Calculated properties

crystal, symmetry, system, theory, remark, result
CaIn2Si2, P4mm, -1% biaxial strain in the (001) plane, AM05, doubtful, density of states within about 0.2 eV of the Fermi level 0.155 states/eV per atom
InGa2As3, I-4m2, +0.8% biaxial strain in the (001) plane, CHGNet 0.3.0 (machine-learned potential), -, volume 25.8 Å³/atom
Pb2SnTiO6, R3m, -, r2SCAN, -, electron effective mass 0.98 m_e
HfSi3O8, P3, -, HSE06, -, theoretical band gap 6.69 eV